DFT results

the first transition state in the aqueous cleavage of the Si-N bond of SiF3-N(CH3)SiH3 (a cluster model of SiCN) by HF2⁻, 3 further explicit waters, etchant at 1 mol/L, associative path; at this point: Si-F forms | B3LYP-D4/C-PCM | Si-N distance (bond to the leaving group) 1.680 Å | magnitude of the imaginary frequency 44 cm-1 | Si-F distance (forming bond) 2.464 Å | angle between the forming bond and the bond to the leaving group 80 degrees
first transition state in the aqueous cleavage of the Si-N bond of Si(NH2)2-NH in the ring Si(NH2)2NH(SiH2NH)3 (a cluster model of silicon nitride) by OH⁻, 3 further explicit waters, etchant at 1 mol/L, associative path; at this point: Si-O forms | B3LYP-D4/C-PCM | Si-N distance (bond to the leaving group) 1.738 Å | magnitude of the imaginary frequency 146 cm-1 | Si-O distance (forming bond) 2.466 Å | angle between the forming bond and the bond to the leaving group 80 degrees
the second transition state in the aqueous cleavage of the Si-N bond of Si(OH)3-NHSi(OH)3 (a cluster model of silicon nitride) by two HF, 3 further explicit waters, etchant at 1 mol/L, its parts already together, associative path; at this point: Si-N breaks | B3LYP-D4/C-PCM | Si-N distance (bond to the leaving group) 2.308 Å | magnitude of the imaginary frequency 128 cm-1
INT3 species formed when aqueous HF cleaves the Si-N bond of the silicon nitride cluster model SiF3-NHSiF3, 3 further explicit waters, etchant at 1 mol/L, associative path; at this point: adduct | B3LYP-D4/C-PCM | Si-N distance (bond to the leaving group) 2.033 Å | Si-O distance (new bond) 1.842 Å | angle between the new bond and the bond to the leaving group 87 degrees
the product complex of the gas-phase protolysis SiH3N(CH3)2 + H2O2 → SiH3OOH + HN(CH3)2, singlet | ωB97X-D3(BJ) | Si-N distance (bond that the reaction breaks) 4.12 Å | Si-N Mayer bond order (bond that the reaction breaks) 0.00 | H-O distance (bond that the reaction breaks) 3.84 Å | H-O Mayer bond order (bond that the reaction breaks) 0.00 | Si-O distance (bond that the reaction forms) 1.67 Å | Si-O Mayer bond order (bond that the reaction forms) 1.18
gas-phase addition MoO2Br2 + SiH3N(CH3)2 → MoO(N(CH3)2)(SiH3O)Br2 | ωB97X-D3(BJ) | Si-N distance (broken bond, in the product) 4.51 Å | Si-N Mayer bond order (broken bond, in the product) 0.00 | Mo-N distance (new bond in the product) 1.87 Å | Mo-N Mayer bond order (new bond in the product) 1.25 | Si-O distance (new bond in the product) 1.65 Å | Si-O Mayer bond order (new bond in the product) 1.00
the second transition state in the aqueous cleavage of the Si-N bond of Si(NH2)(OH)2-NH2 (a cluster model of silicon nitride) by OH⁻ with N(CH3)4⁺, 3 further explicit waters, etchant at 1 mol/L, its parts already together, associative path; at this point: H transfer | B3LYP-D4/C-PCM | Si-N distance (bond to the leaving group) 1.752 Å | magnitude of the imaginary frequency 829 cm-1
sixth intermediate in the aqueous cleavage of the Si-N bond of SiF3-NHSi(OH)3 (a cluster model of silicon nitride) by water (helped by H3PO4), 3 further explicit waters, etchant at 1 mol/L, associative path; at this point: adduct | B3LYP-D4/C-PCM | Si-N distance (bond to the leaving group) 2.008 Å | Si-O distance (new bond) 1.636 Å | angle between the new bond and the bond to the leaving group 93 degrees
the third intermediate in the aqueous cleavage of the Si-N bond of Si(NH2)2(OH)-NHSiH3 (a cluster model of silicon nitride) by H3PO4, 3 further explicit waters, etchant at 1 mol/L, associative path; at this point: adduct | B3LYP-D4/C-PCM | Si-N distance (bond to the leaving group) 1.763 Å
gas-phase ligand exchange Si(CH3)3[N(CH3)2] + GeH4 ⟶ SiH(CH3)3 + GeH3N(CH3)2 | ωB97X-D3(BJ) | Si-N distance (reacting bond in the first reactant) 1.74 Å | Si-N Mayer bond order (reacting bond in the first reactant) 1.07 | Hirshfeld charge on the Si in the first reactant 0.41 e | Ge-H distance (reacting bond in the second reactant) 1.53 Å | Ge-H Mayer bond order (reacting bond in the second reactant) 0.96 | Hirshfeld charge on the Ge in the second reactant 0.24 e
fourth intermediate in the aqueous cleavage of the Si-N bond of Si(NH2)F2-N(SiH3)2 (a cluster model of silicon nitride) by water (helped by NH3), 3 further explicit waters, etchant at 1 mol/L, associative path; at this point: adduct | B3LYP-D4/C-PCM | Si-N distance (bond to the leaving group) 1.828 Å
transition state 4 for NH3-aided hydrolytic Si-N bond scission in Si(NHSiH3)2(NH2)-NHSiH3, a cluster model of SiN_x, in water, 3 further explicit waters, etchant at 1 mol/L, associative path; at this point: H transfer | B3LYP-D4/C-PCM | Si-N distance (bond to the leaving group) 2.040 Å | magnitude of the imaginary frequency 684 cm-1